r2SCAN gives ZnAlReO3N (P-4m2, No. 115) a calculated least direct gap of 1.92 eV.